Calculated properties

formula	space group	method	remark	result
tetragonal TbCr4Al8 intermetallic	I4/mmm, No. 139	r²SCAN	-	T_N (without 4f moments) 1720 K
tetragonal HoMn4Al8 intermetallic	I4/mmm, No. 139	r²SCAN	With all its spins parallel, the crystal lies 25 meV per spin above this order in r2SCAN, which is far less than in the model. So its spins don't follow the model, and none of these values can be relied on	T_N (without 4f moments) 726 K; lowest magnon propagation speed 54 km/s
HoCr4Al8	I4/mmm	r²SCAN	-	T_N (without 4f moments) 1710 K; maximum magnon propagation speed 130 km/s
tetragonal ErMn4Al8 intermetallic	I4/mmm, No. 139	r²SCAN	With all its spins parallel, the crystal lies 26 meV per spin above this order in r2SCAN, which is far less than in the model. So its spins don't follow the model, and none of these values can be relied on	T_N (without 4f moments) 737 K; lowest magnon propagation speed 54 km/s
orthorhombic dysprosium rhenium oxide (Dy3ReO7)	C222_1, No. 20	r²SCAN	-	T_N (without 4f moments) 55 K; mean-field ordering temperature excluding 4f moments 123 K; Curie-Weiss temperature Θ_CW (4f moments not included) -96 K; bandwidth of the spin-wave dispersion 38 meV; maximum magnon propagation speed 19 km/s; lowest magnon propagation speed 5.8 km/s
tetragonal TmMn4Al8 intermetallic	I4/mmm, No. 139	r²SCAN	With all its spins parallel, the crystal lies 28 meV per spin above this order in r2SCAN, which is far less than in the model. So its spins don't follow the model, and none of these values can be relied on	T_N (without 4f moments) 749 K; lowest magnon propagation speed 55 km/s